Calculated properties

HSE06 ΔSCF on r2SCAN+rVV10 geometries gives a surface Si atom (bonded to 3 Si, and to Cl of the adsorbate; 1.6 Å below the adsorbate-free surface's top heavy atom) beside reacted HfCl4 (split into Cl3FHf (with F from the slab, on F) and Cl (on Si)) on Si(111) slab with every first-layer Si singly terminated by F (surface coverage 0.87 nm⁻²) (remark: its lab check passed, but had no case like this; an idealized termination; other products may be lower) a core-level Si 2p3/2 binding energy (from the vacuum level of the adsorbate-free surface, calibrated to one measured line) of 106.93 eV and a core-level Si 2p3/2 binding-energy shift (relative to the substrate's own line) of 0.75 eV.
HSE06 ΔSCF on r2SCAN+rVV10 geometries predicts that a surface Si atom (bonded to 3 O, and to Cl of the adsorbate; 0.9 Å below the adsorbate-free surface's top heavy atom) beside reacted TaCl5 (inserted into a surface Si-O bond) on dehydrated a-SiO₂ (strained, exposed Si sites, 1.4 free OH nm⁻²) (surface coverage 0.69 nm⁻²) (remark: its lab check passed, but had no case like this; one small patch, and a learned potential made the glass; the surface is metastable, as it has a lower form; other products may be lower) has a core-level Si 2p3/2 binding energy (from the vacuum level of the adsorbate-free surface, calibrated to one measured line) of 109.35 eV and a core-level Si 2p3/2 binding-energy shift (relative to the substrate's own line) of 0.50 eV.